Computed values

K2Be3SiAs4 (space group C222) by r²SCAN+SOC => spin splitting of the valence band 0.00 meV, energy separation of the spin-split conduction bands 0.00 meV, spin-splitting parameter α of the conduction band 0.06 eV Å
needle-like SrHfSe3 (space group Pnma) by r²SCAN+SOC => spin splitting of the valence band 0.00 meV, linear-in-k valence-band spin-splitting parameter 0.00 eV Å, energy separation of the spin-split conduction bands 0.00 meV, spin-splitting parameter α of the conduction band 0.00 eV Å
C4H7N3O2S (space group P2/c) by r²SCAN+SOC => spin splitting of the valence band 0.00 meV, linear-in-k valence-band spin-splitting parameter 0.00 eV Å, energy separation of the spin-split conduction bands 0.00 meV, spin-splitting parameter α of the conduction band 0.00 eV Å
SrNb2V2O11 (space group Cm) by r²SCAN+SOC => spin splitting of the valence band 0.00 meV, energy separation of the spin-split conduction bands 3 meV, spin-splitting parameter α of the conduction band 0.13 eV Å
α-sodium metaaluminate by r²SCAN+SOC => spin splitting of the valence band 0.00 meV, linear-in-k valence-band spin-splitting parameter 0.00 eV Å, energy separation of the spin-split conduction bands 0.00 meV, spin-splitting parameter α of the conduction band 0.00 eV Å
Ag2CrO4 (space group Pnma) by r²SCAN+SOC => spin splitting of the valence band 0.00 meV, linear-in-k valence-band spin-splitting parameter 0.00 eV Å, energy separation of the spin-split conduction bands 0.00 meV, spin-splitting parameter α of the conduction band 0.00 eV Å
SrPb2O2Te (space group No. 11) by r²SCAN+SOC => spin splitting of the valence band 0.00 meV, linear-in-k valence-band spin-splitting parameter 0.00 eV Å, energy separation of the spin-split conduction bands 0.00 meV, spin-splitting parameter α of the conduction band 0.00 eV Å
Tl3Ca2HgF9 (space group No. 164) by r²SCAN+SOC => spin splitting of the valence band 0.00 meV, linear-in-k valence-band spin-splitting parameter 0.00 eV Å, energy separation of the spin-split conduction bands 0.00 meV, spin-splitting parameter α of the conduction band 0.00 eV Å
Sr4GeSe5 (space group No. 79) by r²SCAN+SOC => spin splitting of the valence band 87 meV, energy separation of the spin-split conduction bands 0.00 meV
GaSiSe3 (space group No. 162) by r²SCAN+SOC => spin splitting of the valence band 0.00 meV, linear-in-k valence-band spin-splitting parameter 0.00 eV Å, energy separation of the spin-split conduction bands 0.00 meV, spin-splitting parameter α of the conduction band 0.00 eV Å
C15H8F2O (space group No. 31) by r²SCAN+SOC => spin splitting of the valence band 0.00 meV, energy separation of the spin-split conduction bands 0.00 meV
CsVOCl4 (space group C2) by r²SCAN+SOC => spin splitting of the valence band 1 meV, energy separation of the spin-split conduction bands 0.00 meV
Ba2Sc2O5 (space group Pnma) by r²SCAN+SOC => spin splitting of the valence band 0.00 meV, linear-in-k valence-band spin-splitting parameter 0.00 eV Å, energy separation of the spin-split conduction bands 0.00 meV, spin-splitting parameter α of the conduction band 0.00 eV Å
zinc chromate (space group No. 12) by r²SCAN+SOC => spin splitting of the valence band 0.00 meV, linear-in-k valence-band spin-splitting parameter 0.00 eV Å, energy separation of the spin-split conduction bands 0.00 meV, spin-splitting parameter α of the conduction band 0.00 eV Å
Na2MgF4 (space group No. 55) by r²SCAN+SOC => spin splitting of the valence band 0.00 meV, linear-in-k valence-band spin-splitting parameter 0.00 eV Å, energy separation of the spin-split conduction bands 0.00 meV, spin-splitting parameter α of the conduction band 0.00 eV Å
KThCl5 (space group No. 15) by r²SCAN+SOC => spin splitting of the valence band 0.00 meV, linear-in-k valence-band spin-splitting parameter 0.00 eV Å, energy separation of the spin-split conduction bands 0.00 meV, spin-splitting parameter α of the conduction band 0.00 eV Å
silver orthoborate (space group No. 167) by r²SCAN+SOC => spin splitting of the valence band 0.00 meV, linear-in-k valence-band spin-splitting parameter 0.00 eV Å, energy separation of the spin-split conduction bands 0.00 meV, spin-splitting parameter α of the conduction band 0.00 eV Å
Pb8Cd(BO3)6 (space group No. 148) by r²SCAN+SOC => spin splitting of the valence band 0.00 meV, linear-in-k valence-band spin-splitting parameter 0.00 eV Å, energy separation of the spin-split conduction bands 0.00 meV, spin-splitting parameter α of the conduction band 0.00 eV Å
Fr2SCl6 (space group No. 225) by r²SCAN+SOC => spin splitting of the valence band 0.00 meV, linear-in-k valence-band spin-splitting parameter 0.00 eV Å, energy separation of the spin-split conduction bands 0.00 meV, spin-splitting parameter α of the conduction band 0.00 eV Å
GeSbS (space group No. 52) by r²SCAN+SOC => spin splitting of the valence band 0.00 meV, linear-in-k valence-band spin-splitting parameter 0.00 eV Å, energy separation of the spin-split conduction bands 0.00 meV, spin-splitting parameter α of the conduction band 0.00 eV Å
C32H24N2O2 (space group No. 2) by r²SCAN+SOC => spin splitting of the valence band 0.00 meV, linear-in-k valence-band spin-splitting parameter 0.00 eV Å, energy separation of the spin-split conduction bands 0.00 meV, spin-splitting parameter α of the conduction band 0.00 eV Å
C4H10N2S (space group No. 14) by r²SCAN+SOC => spin splitting of the valence band 0.00 meV, linear-in-k valence-band spin-splitting parameter 0.00 eV Å, energy separation of the spin-split conduction bands 0.00 meV, spin-splitting parameter α of the conduction band 0.00 eV Å
K3Tl2AcO6 (space group No. 12) by r²SCAN+SOC => spin splitting of the valence band 0.00 meV, linear-in-k valence-band spin-splitting parameter 0.00 eV Å, energy separation of the spin-split conduction bands 0.00 meV, spin-splitting parameter α of the conduction band 0.00 eV Å
K2(HF)4(HF2)F (space group No. 14) by r²SCAN+SOC => spin splitting of the valence band 0.00 meV, linear-in-k valence-band spin-splitting parameter 0.00 eV Å, energy separation of the spin-split conduction bands 0.00 meV, spin-splitting parameter α of the conduction band 0.00 eV Å